Simulation summary

We ran TM on trigonal Au7 Cu2 [P-31m] and found that its electronic density of states near the Fermi level (within about 0.2 eV) is 0.273 states/eV per atom.
We ran HSE06 on cubic Po3 Te1 Y4 [Pm-3m] and found that its electronic density of states near the Fermi level (within about 0.2 eV) is 0.684 states/eV per atom.
When hexagonal O6 Ti1 W2 [P-6m2] is calculated with rVV10, the electronic density of states near the Fermi level (within about 0.2 eV) is 0.222 states/eV per atom.
When trigonal S1 Se5 V1 Zr2 [P3m1] is calculated with MS2, the electronic density of states near the Fermi level (within about 0.2 eV) is 0.278 states/eV per atom, the spin polarisation near the Fermi level is 65.48 % and the largest local magnetic moment (spin contribution) is 1.486 μB.